tetragonal SrPbZrHfO6 (No. 82) | DFT (PBE) (remark: doubtful: it includes the strain energy of another functional's geometry) | ΔH_mix relative to Sr2ZrHfO6 (I4/m) and Pb2ZrHfO6 (I4/m): -1.413 meV atom⁻¹